Computed values

With r2SCAN+rVV10, we obtain for AgIn3P2Se2 (P-4m2) a net magnetic moment of 0.0 μB/atom.

With r²SCAN, we obtain for Eu3Ga5 (Cmcm, No. 63) a net magnetic moment of 0.0 μB/atom.

With r2SCAN+U, we obtain for Al3CrO6 (R3, No. 146) a net magnetic moment of 0.0 μB/atom.

With r2SCAN+rVV10, we obtain for Bi5ScO9 (Cm, No. 8) a net magnetic moment of 0.0 μB/atom.